According to DFT (PBE), the (110) surface of tetrataenite (FeNi) (5.2 Å film) has an average DOS within approximately ±0.2 eV of the Fermi level of 1.028 states/eV per atom, a DOS spin polarization near E<sub>F</sub> of -67.33 % and a largest atomic spin magnetic moment of 2.966 μ_B. At the DFT (r2SCAN) level, the (11-20) surface of hcp Re [P63/mmc] (9.7 Å film) shows an average DOS within approximately ±0.2 eV of the Fermi level of 0.664 states/eV per atom. At the AM05 level, a fcc Cu(110) slab (3.8 Å film) (remark: doubtful) shows an average DOS within approximately ±0.2 eV of the Fermi level of 0.327 states/eV per atom. At the DFT (PBE) level, tetragonal TiNi<sub>2</sub>AuZn<sub>2</sub> [P4mm] shows an average DOS within approximately ±0.2 eV of the Fermi level of 0.760 states/eV per atom, a c<sub>11</sub> of 140.5 GPa, a c<sub>12</sub> of 146.6 GPa, a c<sub>13</sub> of 126.6 GPa, a c<sub>33</sub> of 169.9 GPa and a c<sub>44</sub> of 71.76 GPa. According to DFT (r2SCAN), the (010) surface of TiVO4 [Cmmm] (9.9 Å film) has an average DOS within approximately ±0.2 eV of the Fermi level of 0.256 states/eV per atom, a DOS spin polarization near E<sub>F</sub> of 100 % and a largest atomic spin magnetic moment of 1.423 μ_B. At the DFT (PBE) level, FeB-type TiSi shows an average DOS within approximately ±0.2 eV of the Fermi level of 0.312 states/eV per atom. According to rVV10, a C16 Al<sub>2</sub>Cu(101) slab (9.4 Å film) has an average DOS within approximately ±0.2 eV of the Fermi level of 0.408 states/eV per atom. According to DFT (PBEsol), the (100) surface of RuCoSi2 [P21] (4.6 Å film) has an average DOS within approximately ±0.2 eV of the Fermi level of 0.936 states/eV per atom and a largest atomic spin magnetic moment of 0.000 μ_B. According to DFT (PBEsol), the (001) surface of CaBi2 [Cmcm] (11.3 Å film) has an average DOS within approximately ±0.2 eV of the Fermi level of 0.612 states/eV per atom. At the DFT (r2SCAN) level, an orthorhombic Au<sub>3</sub>In(100) slab [Pmmn] (9.4 Å film) shows an average DOS within approximately ±0.2 eV of the Fermi level of 0.405 states/eV per atom. At the optB86b-vdW level, a (100) film of WMoSi4 (about 8 Å thick ({001} on the underlying tetragonal axes), with As for the outermost Si) shows an average DOS within approximately ±0.2 eV of the Fermi level of 0.745 states/eV per atom. According to DFT (PBEsol), tetragonal NbSiAs [P4/nmm] has an average DOS within approximately ±0.2 eV of the Fermi level of 0.196 states/eV per atom. At the DFT (PBE) level, a film, in (111) orientation, of NbCd<sub>3</sub> (about 12 Å thick) shows an average DOS within approximately ±0.2 eV of the Fermi level of 1.058 states/eV per atom. According to DFT (PBE), WC-type MoP has an average DOS within approximately ±0.2 eV of the Fermi level of 0.386 states/eV per atom and a mean Fermi velocity ⟨v<sub>F</sub>⟩ of 6.269 10⁵ m/s. According to DFT (PBEsol), a trigonal MnSiSb<sub>2</sub>(11-20) slab [P3m1] (8.1 Å film) has an average DOS within approximately ±0.2 eV of the Fermi level of 0.645 states/eV per atom, a DOS spin polarization near E<sub>F</sub> of -7.93 % and a largest atomic spin magnetic moment of 3.210 μ_B. According to r2SCAN+rVV10, a two-dimensional structure of monoclinic TiSnSe<sub>4</sub> [C2/m] (2 layers) has an average DOS within approximately ±0.2 eV of the Fermi level of 0.203 states/eV per atom. According to DFT (LDA), a two-dimensional structure of rhombohedral CuAlPBr [R3m] (1 layer) has an average DOS within approximately ±0.2 eV of the Fermi level of 0.496 states/eV per atom. At the DFT (PBE) level, an orthorhombic TaW<sub>2</sub>(001) slab [Fmmm] (20.3 Å film) shows an average DOS within approximately ±0.2 eV of the Fermi level of 0.539 states/eV per atom. According to r2SCAN+rVV10, a (10-10) film of CrTe (about 10 Å thick) has an average DOS within approximately ±0.2 eV of the Fermi level of 0.330 states/eV per atom, a DOS spin polarization near E<sub>F</sub> of 89.06 % and a largest atomic spin magnetic moment of 3.934 μ_B. According to DFT (PBE), an orthorhombic IrWO<sub>5</sub>(010) slab [Amm2] (3.9 Å film) has an average DOS within approximately ±0.2 eV of the Fermi level of 0.254 states/eV per atom. At the BLYP level, the (110) surface of WAl4 [I4/m] (4.6 Å film) shows an average DOS within approximately ±0.2 eV of the Fermi level of 0.811 states/eV per atom. At the revPBE level, a (111) film of In (about 9 Å thick, with W for the outermost In) shows an average DOS within approximately ±0.2 eV of the Fermi level of 1.326 states/eV per atom. At the DFT (PBEsol) level, an orthorhombic PdSn(001) slab [Pnma] (6.3 Å film) shows an average DOS within approximately ±0.2 eV of the Fermi level of 0.524 states/eV per atom. According to PBE+D3(BJ), a two-dimensional structure of monoclinic HfTaSe<sub>4</sub> [P2/m] (2 layers) (remark: doubtful) has an average DOS within approximately ±0.2 eV of the Fermi level of 0.386 states/eV per atom. At the PBE+D3(BJ) level, a dhcp Al(10-10) slab (7.4 Å film) (remark: doubtful) shows an average DOS within approximately ±0.2 eV of the Fermi level of 0.483 states/eV per atom. At the revPBE level, a TiSi2-type TiGe<sub>2</sub>(001) slab (8.8 Å film) shows an average DOS within approximately ±0.2 eV of the Fermi level of 0.939 states/eV per atom. At the DFT (PBEsol) level, tetragonal RuNiGe<sub>2</sub> [P4/mmm] shows an average DOS within approximately ±0.2 eV of the Fermi level of 0.498 states/eV per atom. At the DFT (r2SCAN) level, a rhombohedral RhCo(10-10) slab [R-3m] (6.1 Å film) shows an average DOS within approximately ±0.2 eV of the Fermi level of 0.954 states/eV per atom, a DOS spin polarization near E<sub>F</sub> of -50.34 % and a largest atomic spin magnetic moment of 2.247 μ_B. According to DFT (LDA), the (110) surface of Ru2FePb [Fm-3m] (11.0 Å film) has an average DOS within approximately ±0.2 eV of the Fermi level of 1.190 states/eV per atom, a DOS spin polarization near E<sub>F</sub> of 21.20 % and a largest atomic spin magnetic moment of 3.037 μ_B. According to PBE+D3(BJ), a two-dimensional structure of monoclinic NbSnS<sub>2</sub>Se<sub>2</sub> [Pm] (2 layers) has an average DOS within approximately ±0.2 eV of the Fermi level of 0.396 states/eV per atom. According to DFT (PBE), tetragonal ordered Ta<sub>0.2</sub>Nb<sub>0.8</sub>N [I4/m] has an average DOS within approximately ±0.2 eV of the Fermi level of 0.368 states/eV per atom. According to AM05, rhombohedral Al<sub>3</sub>Ni<sub>2</sub> [R-3m] has an average DOS within approximately ±0.2 eV of the Fermi level of 0.393 states/eV per atom.